Calculated properties

r2SCAN gives In4Zr3Sc5N4 [P3m1] a spin polarisation of the current, negative for the minority spin of 0.0 %, a lowest plasma frequency of any direction of 0.50 eV, a highest plasma frequency of any direction of 4.53 eV, a resistivity times mean free path of 19.8 10⁻¹⁶ Ω m², a resistivity times mean free path, along the best axis of 13.3 10⁻¹⁶ Ω m² and a resistivity times mean free path, along the worst axis of 938.4 10⁻¹⁶ Ω m².
r2SCAN+rVV10 gives hexagonal tungsten bronze W3KO9 [P6/mmm] a spin polarisation of the current, negative for the minority spin of 0.0 %, a root-mean-square Fermi velocity of 8.10 10⁵ m/s, a lowest plasma frequency of any direction of 2.85 eV, a resistivity times mean free path of 31.4 10⁻¹⁶ Ω m², a resistivity times mean free path, along the best axis of 18.2 10⁻¹⁶ Ω m² and a resistivity times mean free path, along the worst axis of 49.0 10⁻¹⁶ Ω m².
r2SCAN+rVV10 predicts that 1212-phase Cu2CaBa2TlO7 has a spin polarisation of the current, negative for the minority spin of 0.0 %, a root-mean-square Fermi velocity of 4.22 10⁵ m/s, a lowest plasma frequency of any direction of 0.61 eV, a resistivity times mean free path of 39.0 10⁻¹⁶ Ω m², a resistivity times mean free path, along the best axis of 27.4 10⁻¹⁶ Ω m² and a resistivity times mean free path, along the worst axis of 261.5 10⁻¹⁶ Ω m².
r2SCAN+rVV10 predicts that Nb4Pd [Fmmm] has a spin polarisation of the current, negative for the minority spin of 0.0 %, a root-mean-square Fermi velocity of 5.12 10⁵ m/s, a lowest plasma frequency of any direction of 4.86 eV, a resistivity times mean free path of 7.2 10⁻¹⁶ Ω m², a resistivity times mean free path, along the best axis of 4.9 10⁻¹⁶ Ω m² and a resistivity times mean free path, along the worst axis of 11.6 10⁻¹⁶ Ω m².
r2SCAN+rVV10 gives PdCaH2 [P4/mmm] a spin polarisation of the current, negative for the minority spin of 0.0 %, a root-mean-square Fermi velocity of 8.05 10⁵ m/s, a lowest plasma frequency of any direction of 4.77 eV, a resistivity times mean free path of 12.1 10⁻¹⁶ Ω m², a resistivity times mean free path, along the best axis of 10.7 10⁻¹⁶ Ω m² and a resistivity times mean free path, along the worst axis of 16.3 10⁻¹⁶ Ω m².
r2SCAN+rVV10 gives ThP2 [Pnma] a spin polarisation of the current, negative for the minority spin of 0.0 %, a root-mean-square Fermi velocity of 3.04 10⁵ m/s, a lowest plasma frequency of any direction of 0.74 eV, a resistivity times mean free path of 144.5 10⁻¹⁶ Ω m², a resistivity times mean free path, along the best axis of 104.2 10⁻¹⁶ Ω m² and a resistivity times mean free path, along the worst axis of 246.7 10⁻¹⁶ Ω m².
r2SCAN+rVV10 gives Y2CaSbPo2 [P-3m1] a spin polarisation of the current, negative for the minority spin of 0.0 %.
r2SCAN+rVV10 gives Au3SrK2Sb3 [P6_3/mcm] a spin polarisation of the current, negative for the minority spin of 0.0 %, a root-mean-square Fermi velocity of 4.50 10⁵ m/s, a lowest plasma frequency of any direction of 0.69 eV, a resistivity times mean free path of 23.0 10⁻¹⁶ Ω m², a resistivity times mean free path, along the best axis of 16.1 10⁻¹⁶ Ω m² and a resistivity times mean free path, along the worst axis of 179.4 10⁻¹⁶ Ω m².
r2SCAN predicts that ThPdGa2 [Cmcm] has a spin polarisation of the current, negative for the minority spin of 0.0 %.
PBEsol gives LiSc3O4 [Pm-3m] a spin polarisation of the current, negative for the minority spin of 0.0 %.
r2SCAN+rVV10 gives B19 CdAu [Pmma] a spin polarisation of the current, negative for the minority spin of 0.0 % and a difference between the highest and the lowest plasma frequency of 0.59 eV.
r2SCAN predicts that Chevrel-type Mo6NaS8 has a spin polarisation of the current, negative for the minority spin of 0.0 %, a lowest plasma frequency of any direction of 1.64 eV, a highest plasma frequency of any direction of 2.07 eV, a resistivity times mean free path of 33.4 10⁻¹⁶ Ω m², a resistivity times mean free path, along the best axis of 25.9 10⁻¹⁶ Ω m² and a resistivity times mean free path, along the worst axis of 39.1 10⁻¹⁶ Ω m².
r2SCAN predicts that Mn2Pt4P [I4/mmm] has a spin polarisation of the current, negative for the minority spin of 0.0 %, a lowest plasma frequency of any direction of 3.39 eV, a highest plasma frequency of any direction of 4.12 eV, a resistivity times mean free path of 21.2 10⁻¹⁶ Ω m², a resistivity times mean free path, along the best axis of 19.6 10⁻¹⁶ Ω m² and a resistivity times mean free path, along the worst axis of 25.4 10⁻¹⁶ Ω m².
PBE predicts that Ru4MoTaB4 [P1] has a spin polarisation of the current, negative for the minority spin of 0.0 %.
r2SCAN+rVV10 predicts that Bi2AgAc [P4/nmm] has a spin polarisation of the current, negative for the minority spin of 0.0 %.
r2SCAN predicts that Ni2BaGe2 [I4/mmm] has a spin polarisation of the current, negative for the minority spin of 0.0 %, a lowest plasma frequency of any direction of 3.21 eV, a highest plasma frequency of any direction of 5.11 eV, a resistivity times mean free path of 13.8 10⁻¹⁶ Ω m², a resistivity times mean free path, along the best axis of 10.8 10⁻¹⁶ Ω m² and a resistivity times mean free path, along the worst axis of 30.5 10⁻¹⁶ Ω m².
r2SCAN+rVV10 predicts that Al8C3N4 [R-3m] has a spin polarisation of the current, negative for the minority spin of 0.0 %, a root-mean-square Fermi velocity of 4.28 10⁵ m/s, a lowest plasma frequency of any direction of 0.05 eV, a resistivity times mean free path of 58.6 10⁻¹⁶ Ω m², a resistivity times mean free path, along the best axis of 39.1 10⁻¹⁶ Ω m² and a highest plasma frequency of any direction of 2.45 eV.
r2SCAN predicts that Ti4O5 [I4/m] has a spin polarisation of the current, negative for the minority spin of 0.0 %, a lowest plasma frequency of any direction of 3.03 eV, a highest plasma frequency of any direction of 6.85 eV, a resistivity times mean free path of 11.2 10⁻¹⁶ Ω m², a resistivity times mean free path, along the best axis of 5.7 10⁻¹⁶ Ω m² and a resistivity times mean free path, along the worst axis of 22.1 10⁻¹⁶ Ω m².
r2SCAN+rVV10 predicts that LuIrIn [P-62m] has a spin polarisation of the current, negative for the minority spin of 0.0 %, a root-mean-square Fermi velocity of 3.91 10⁵ m/s, a lowest plasma frequency of any direction of 2.69 eV, a resistivity times mean free path of 19.2 10⁻¹⁶ Ω m², a resistivity times mean free path, along the best axis of 12.2 10⁻¹⁶ Ω m² and a resistivity times mean free path, along the worst axis of 26.9 10⁻¹⁶ Ω m².
r2SCAN gives Hf6NiSb2 [P-62m] a spin polarisation of the current, negative for the minority spin of 0.0 %, a lowest plasma frequency of any direction of 1.39 eV, a highest plasma frequency of any direction of 5.42 eV, a resistivity times mean free path of 18.1 10⁻¹⁶ Ω m², a resistivity times mean free path, along the best axis of 7.0 10⁻¹⁶ Ω m² and a resistivity times mean free path, along the worst axis of 89.8 10⁻¹⁶ Ω m².
r2SCAN gives Hf2NCl2 [R-3m] a spin polarisation of the current, negative for the minority spin of 0.0 %, a lowest plasma frequency of any direction of 0.61 eV, a highest plasma frequency of any direction of 5.54 eV, a resistivity times mean free path of 19.6 10⁻¹⁶ Ω m², a resistivity times mean free path, along the best axis of 13.1 10⁻¹⁶ Ω m² and a root-mean-square Fermi velocity of 8.08 10⁵ m/s.
r2SCAN+rVV10 gives InZr5Sb2 [I4/mcm] a spin polarisation of the current, negative for the minority spin of 0.0 %, a root-mean-square Fermi velocity of 3.19 10⁵ m/s, a lowest plasma frequency of any direction of 1.70 eV, a resistivity times mean free path of 25.5 10⁻¹⁶ Ω m², a resistivity times mean free path, along the best axis of 13.0 10⁻¹⁶ Ω m² and a resistivity times mean free path, along the worst axis of 49.4 10⁻¹⁶ Ω m².
r2SCAN predicts that CdZr3 [Pm-3m] has a spin polarisation of the current, negative for the minority spin of 0.0 %, a lowest plasma frequency of any direction of 3.25 eV, a highest plasma frequency of any direction of 3.25 eV, a resistivity times mean free path of 18.4 10⁻¹⁶ Ω m², a resistivity times mean free path, along the best axis of 18.4 10⁻¹⁶ Ω m² and a resistivity times mean free path, along the worst axis of 18.4 10⁻¹⁶ Ω m².
r2SCAN gives CdCu2Y2 [P4/mbm] a spin polarisation of the current, negative for the minority spin of 5 %, a lowest plasma frequency of any direction of 4.00 eV, a highest plasma frequency of any direction of 5.04 eV, a resistivity times mean free path of 12.1 10⁻¹⁶ Ω m², a resistivity times mean free path, along the best axis of 8.7 10⁻¹⁶ Ω m² and a resistivity times mean free path, along the worst axis of 15.0 10⁻¹⁶ Ω m².
r2SCAN+rVV10 predicts that YLaPbO2 [C2/m] has a spin polarisation of the current, negative for the minority spin of 0.0 %, a root-mean-square Fermi velocity of 5.62 10⁵ m/s, a lowest plasma frequency of any direction of 0.77 eV, a resistivity times mean free path of 33.5 10⁻¹⁶ Ω m², a resistivity times mean free path, along the best axis of 14.4 10⁻¹⁶ Ω m² and a resistivity times mean free path, along the worst axis of 172.2 10⁻¹⁶ Ω m².
r2SCAN gives Ir2NbB2 [P3_1] a spin polarisation of the current, negative for the minority spin of 0.0 %, a lowest plasma frequency of any direction of 1.96 eV, a highest plasma frequency of any direction of 2.37 eV, a resistivity times mean free path of 25.2 10⁻¹⁶ Ω m², a resistivity times mean free path, along the best axis of 21.8 10⁻¹⁶ Ω m² and a resistivity times mean free path, along the worst axis of 36.8 10⁻¹⁶ Ω m².
r2SCAN+rVV10 gives In8Rb3 [I4/mmm] a spin polarisation of the current, negative for the minority spin of 0.0 %, a root-mean-square Fermi velocity of 6.15 10⁵ m/s, a lowest plasma frequency of any direction of 1.88 eV, a resistivity times mean free path of 22.5 10⁻¹⁶ Ω m², a resistivity times mean free path, along the best axis of 17.2 10⁻¹⁶ Ω m² and a resistivity times mean free path, along the worst axis of 58.3 10⁻¹⁶ Ω m².
r2SCAN predicts that TaHfSe4 [P2/m] has a spin polarisation of the current, negative for the minority spin of 0.0 %, a lowest plasma frequency of any direction of 1.11 eV, a highest plasma frequency of any direction of 4.46 eV, a resistivity times mean free path of 23.3 10⁻¹⁶ Ω m², a resistivity times mean free path, along the best axis of 14.7 10⁻¹⁶ Ω m² and a resistivity times mean free path, along the worst axis of 222.3 10⁻¹⁶ Ω m².
PBE gives Os2VTi [Fm-3m] a spin polarisation of the current, negative for the minority spin of 0.0 %.
r2SCAN+rVV10 predicts that Sr2Ni5Si3 [P-3m1] has a spin polarisation of the current, negative for the minority spin of 0.0 %, a root-mean-square Fermi velocity of 5.83 10⁵ m/s, a lowest plasma frequency of any direction of 0.29 eV, a resistivity times mean free path of 12.0 10⁻¹⁶ Ω m², a resistivity times mean free path, along the best axis of 8.0 10⁻¹⁶ Ω m² and a highest plasma frequency of any direction of 6.24 eV.
r2SCAN gives AlCu2Li [Fm-3m] a spin polarisation of the current, negative for the minority spin of 0.0 %, a lowest plasma frequency of any direction of 8.75 eV, a highest plasma frequency of any direction of 8.75 eV, a resistivity times mean free path of 7.6 10⁻¹⁶ Ω m², a resistivity times mean free path, along the best axis of 7.6 10⁻¹⁶ Ω m² and a resistivity times mean free path, along the worst axis of 7.6 10⁻¹⁶ Ω m².
r2SCAN predicts that Ca3Hg4Po [R-3m] has a spin polarisation of the current, negative for the minority spin of 0.0 %, a lowest plasma frequency of any direction of 0.51 eV, a highest plasma frequency of any direction of 3.80 eV, a resistivity times mean free path of 34.7 10⁻¹⁶ Ω m², a resistivity times mean free path, along the best axis of 23.6 10⁻¹⁶ Ω m² and a resistivity times mean free path, along the worst axis of 619.0 10⁻¹⁶ Ω m².